Calculated properties

- triclinic NiAsO3 (P1): r2SCAN+U hole mass (at 17° from the normal to the ac plane) 1.0 m_e, hole mass (at 18° from a) 4.1 m_e, hole mass (at 14° from the normal to the ab plane) 7.1 m_e
- monoclinic Sr(NO2)2·H2O (P21): r2SCAN meta-GGA hole mass (at 3° from c) 33 m_e
- trigonal KAlVCl6 (P-31c): r2SCAN+U+rVV10 hole mass (in the ab plane) 32 m_e
- monoclinic Cs2Mg3MoF12 (C2/m): r2SCAN+U hole mass (along c) 17 m_e
- trigonal Ba3U2VS9 (P-3m1): r2SCAN+rVV10 hole mass (in the ab plane) 4.0 m_e
- monoclinic BaAg2GeSeS3 (Cm): r2SCAN+rVV10 hole mass (at 6° from the normal to the ab plane) 0.43 m_e, hole mass (along b) 0.45 m_e, hole mass (at 6° from a) 0.88 m_e
- Sr6Pd5O15 (C2): r2SCAN meta-GGA hole mass (along a) 30 m_e, hole mass (along b) 41 m_e
- rhombohedral Ca4NiO6 (R-3c): r2SCAN+U hole mass (in the ab plane) 11 m_e, hole mass (along c) 5.7 m_e